With GGA-PBEsol, we obtain for Ru diffusion in bulk fcc Cu (remark: the same calculation in r2SCAN missed its lab check) a substitutional ruthenium energy relative to the most stable ruthenium state there of 0.00 eV and an excess energy of the Ru_Cu–V_Cu defect complex over the most favorable Ru state there of 1.23 eV.